We ran r2SCAN+rVV10 on tetragonal Ti2OSe2 [P4/mmm] and found that its ΔEf is -1.75 eV per atom.
When triclinic MgCoB2O5 [P-1] is calculated with r2SCAN+U, the ΔEf is -2.50 eV per atom.
When NaRh2NbO6 [P63/m] is calculated with r2SCAN, the ΔEf is -1.78 eV per atom.
When rhombohedral Ca4ZrO6 [R-3c] (nonmagnetic calculation) is calculated with r2SCAN, the ΔEf is -3.25 eV per atom.
When triclinic CuPt2ScO6 [P-1] is calculated with r2SCAN, the ΔEf is -1.36 eV per atom.
When monoclinic BiGaO2 [P21] is calculated with r2SCAN+rVV10, the ΔEf is -1.52 eV per atom.
When BiMg2Se3F [P-6m2] is calculated with r2SCAN+rVV10, the ΔEf is -1.36 eV per atom.
When Ga2HfO5 [Cc] is calculated with r2SCAN, the ΔEf is -2.69 eV per atom.